DFT results

DFT-HSE06 gives Hf on Al's site next to Zn on Al's site in alpha-Al2O3 in R-3c (charge -1, spin 1/2, about C1 symmetry, nucleus: O with 3 Al at 1.81 to 1.94 Å and 1 Hf at 2.08 Å, 2.08 Å from the atom with the most spin) a principal component of A(¹⁷O) with the smallest absolute value of 8.64 MHz, a ¹⁷O HFC principal value Aii (second largest in magnitude) of -9.15 MHz, a ¹⁷O A-tensor eigenvalue of largest magnitude of 9.81 MHz and a core-polarization contribution to the ¹⁷O isotropic hyperfine coupling constant of 2.88 MHz.
DFT-HSE06 gives the Sc–Si complex (Sc_Hf–Si_Hf) in baddeleyite-type hafnium dioxide (charge 0, spin 1/2, about C1 symmetry, nucleus: O with 1 Si at 1.73 Å and 1 Hf at 2.21 Å, with the most spin) (remark: a lower, rearranged state exists) a principal component of A(¹⁷O) with the smallest absolute value of 15.9 MHz, a ¹⁷O HFC principal value Aii (second largest in magnitude) of 16.4 MHz, a ¹⁷O A-tensor eigenvalue of largest magnitude of -238 MHz and a core-polarization contribution to the ¹⁷O isotropic hyperfine coupling constant of 72.4 MHz.